DFT results

PET-OMat-S (machine-learned potential) predicts that orthorhombic Sc-Hf-Zr-Ir compound Sc3HfZr2Ir6 in Cmmm has a volume of 17.4 Å³ per atom. SG4 predicts that Sc4SbTe3S in Cm (remark: doubtful: it includes the strain energy of another functional's geometry) has an energy of mixing from Sc4SbTe4 and Sc4SbS4 in the C2/m structure of 14.28 meV/atom. vdW-DF3-opt1 gives Nb_W in tetragonal cobalt tungsten silicide (Co2WSi3) in P-4m2 (1 in every 4 substituted) a substitution energy of -0.64 eV. r2SCAN+D3(BJ)-ATM predicts that a freestanding sheet of monoclinic In2Ga4Te3S3 in Cm (1L) (remark: doubtful) has an electron affinity of 4.02 eV. DFT-HSE06 predicts that P_N (next to 2 Ga and 2 In) in monoclinic indium gallium aluminum nitride (In3Ga2AlN6) in P2 (1 in every 12 substituted) (remark: doubtful: it includes the strain energy of another functional's geometry) has a substitution energy of 1.38 eV. DFT-PBEsol predicts that Pb3CdTe4 in Cmmm has a lattice constant a of 8.931 Å, a lattice constant b of 12.63 Å, a lattice constant c of 4.474 Å, a density of 8.187 g/cm³, a mean distance to the nearest neighbour of 3.111 Å and a mean distance from Pb to its 6 nearest neighbours of 3.194 Å. DFT-PBEsol predicts that neutral V_Sr (12-fold site) in orthorhombic strontium palladium antimonide (Sr3Pd4Sb4) in Pmmm (relative to the pure elements, supercell of 33 atoms) has a formation energy of 3.70 eV. DFT-PBEsol gives LaGa6 in P4/nbm a density of states within about 0.4 eV of the Fermi level of 0.228 states/eV per atom.